Simulation summary

* YMoB4 (Pbam), electrons: r2SCAN+SOC (remark: The undoped crystal's own electrons and holes change the coefficient by 10 μV/K or more up to 10¹⁸ per cm³ at 300 K, up to 10¹⁹ at 600 K and up to 10²⁰ at 900 K, and the second set's often at heavier doping and lower temperature too. Those values hang on the gap, and on giving electrons and holes the same relaxation time. r2SCAN usually makes a gap too narrow. HSE06 gives these bands a gap of 0.54 eV) Seebeck coefficient S at T = 900 K and doping concentration 1e+18 cm⁻³ -17 uV/K, Seebeck coefficient S at T = 900 K and doping concentration 1e+19 cm⁻³ -42 uV/K, Seebeck coefficient S at T = 900 K and doping concentration 1e+20 cm⁻³ -212 uV/K, Seebeck coefficient S at T = 900 K and doping concentration 1e+21 cm⁻³ -166 uV/K
* B2 TiBe, hole carriers: r2SCAN+SOC (remark: The undoped crystal's own electrons and holes change the coefficient by 10 μV/K or more up to 10²¹ per cm³ at 300 K, up to 10²¹ at 600 K and up to 10²¹ at 900 K, and the second set's often at heavier doping and lower temperature too. Those values hang on the overlap, and on giving electrons and holes the same relaxation time. HSE06 gives these bands no gap) Seebeck coefficient S at T = 900 K and doping concentration 1e+18 cm⁻³ 19 uV/K, Seebeck coefficient S at T = 900 K and doping concentration 1e+19 cm⁻³ 19 uV/K, Seebeck coefficient S at T = 900 K and doping concentration 1e+20 cm⁻³ 20 uV/K, Seebeck coefficient S at T = 900 K and doping concentration 1e+21 cm⁻³ 31 uV/K
* AgAlTeSe (I2_12_12_1), hole carriers: HSE06+SOC Seebeck coefficient S at T = 900 K and doping concentration 1e+18 cm⁻³ 721 uV/K, Seebeck coefficient S at T = 900 K and doping concentration 1e+19 cm⁻³ 523 uV/K, Seebeck coefficient S at T = 900 K and doping concentration 1e+20 cm⁻³ 330 uV/K, Seebeck coefficient S at T = 900 K and doping concentration 1e+21 cm⁻³ 159 uV/K
* β-LiGaO2, hole carriers: HSE06+SOC Seebeck coefficient S at T = 900 K and doping concentration 1e+18 cm⁻³ 805 uV/K, Seebeck coefficient S at T = 900 K and doping concentration 1e+19 cm⁻³ 607 uV/K, Seebeck coefficient S at T = 900 K and doping concentration 1e+20 cm⁻³ 410 uV/K, Seebeck coefficient S at T = 900 K and doping concentration 1e+21 cm⁻³ 224 uV/K
* tialite (Al2TiO5), electrons in the conduction band: HSE06+SOC Seebeck coefficient S at T = 900 K and doping concentration 1e+18 cm⁻³ -807 uV/K, Seebeck coefficient S at T = 900 K and doping concentration 1e+19 cm⁻³ -609 uV/K, Seebeck coefficient S at T = 900 K and doping concentration 1e+20 cm⁻³ -412 uV/K, Seebeck coefficient S at T = 900 K and doping concentration 1e+21 cm⁻³ -227 uV/K
* Cs3(NH3)4F3 (I-43d), electrons in the conduction band: r2SCAN+SOC Seebeck coefficient S at T = 900 K and doping concentration 1e+18 cm⁻³ -532 uV/K, Seebeck coefficient S at T = 900 K and doping concentration 1e+19 cm⁻³ -335 uV/K, Seebeck coefficient S at T = 900 K and doping concentration 1e+20 cm⁻³ -154 uV/K
* HgSO4 (Pmn21), holes: HSE06+SOC Seebeck coefficient S at T = 900 K and doping concentration 1e+18 cm⁻³ 806 uV/K, Seebeck coefficient S at T = 900 K and doping concentration 1e+19 cm⁻³ 608 uV/K, Seebeck coefficient S at T = 900 K and doping concentration 1e+20 cm⁻³ 410 uV/K, Seebeck coefficient S at T = 900 K and doping concentration 1e+21 cm⁻³ 212 uV/K
* Cs2KRh(CN)6 (P2_1/c), hole carriers: r2SCAN+SOC (remark: The holes are so heavy that they may hop rather than move in bands, which the calculation assumes) Seebeck coefficient S at T = 900 K and doping concentration 1e+18 cm⁻³ 823 uV/K, Seebeck coefficient S at T = 900 K and doping concentration 1e+19 cm⁻³ 625 uV/K, Seebeck coefficient S at T = 900 K and doping concentration 1e+20 cm⁻³ 426 uV/K, Seebeck coefficient S at T = 900 K and doping concentration 1e+21 cm⁻³ 228 uV/K
* HfTiS6 (Pm), electrons in the conduction band: HSE06+SOC Seebeck coefficient S at T = 900 K and doping concentration 1e+18 cm⁻³ -662 uV/K, Seebeck coefficient S at T = 900 K and doping concentration 1e+19 cm⁻³ -465 uV/K, Seebeck coefficient S at T = 900 K and doping concentration 1e+20 cm⁻³ -269 uV/K, Seebeck coefficient S at T = 900 K and doping concentration 1e+21 cm⁻³ -96 uV/K
* Ag4(SO4)Te (P213), electrons: HSE06+SOC Seebeck coefficient S at T = 900 K and doping concentration 1e+18 cm⁻³ -500 uV/K, Seebeck coefficient S at T = 900 K and doping concentration 1e+19 cm⁻³ -304 uV/K, Seebeck coefficient S at T = 900 K and doping concentration 1e+20 cm⁻³ -131 uV/K
* Li3BP2O8 (P-1), electrons in the conduction band: r2SCAN+SOC Seebeck coefficient S at T = 900 K and doping concentration 1e+18 cm⁻³ -575 uV/K, Seebeck coefficient S at T = 900 K and doping concentration 1e+19 cm⁻³ -378 uV/K, Seebeck coefficient S at T = 900 K and doping concentration 1e+20 cm⁻³ -190 uV/K
* M′-type SmTaO4, hole carriers: HSE06 Seebeck coefficient S at T = 900 K and doping concentration 1e+18 cm⁻³ 800 uV/K, Seebeck coefficient S at T = 900 K and doping concentration 1e+19 cm⁻³ 601 uV/K, Seebeck coefficient S at T = 900 K and doping concentration 1e+20 cm⁻³ 405 uV/K, Seebeck coefficient S at T = 900 K and doping concentration 1e+21 cm⁻³ 226 uV/K